First-principles data

When MgMnIrPt [No. 216] is calculated with HSEsol (remark: not the ground state), the volume is 14 Å³/atom.